Formula, Symmetry, Functional, Result
C₁₃H₁₅FO₂, P-1, r2SCAN+rVV10, C 2p electron count per atom (filled states) 2.8; centroid of the occupied C 2p PDOS (E_VBM = 0) -4.47 eV; H 1s electron count per atom (filled states) 0.7; centroid of the occupied H 1s PDOS (E_VBM = 0) -4.88 eV; O 2p electron count per atom (filled states) 4.4; centroid of the occupied O 2p PDOS (E_VBM = 0) -3.13 eV
Cu₃NbSe₂S₂, Cmm2, DFT (r2SCAN), Cu 3d electron count per atom (filled states) 9.7; centroid of the occupied Cu 3d PDOS (E_VBM = 0) -2.18 eV; Nb 4d electron count per atom (filled states) 4.2; Se 4p electron count per atom (filled states) 4.5; centroid of the occupied Se 4p PDOS (E_VBM = 0) -3.10 eV; S 3p electron count per atom (filled states) 4.6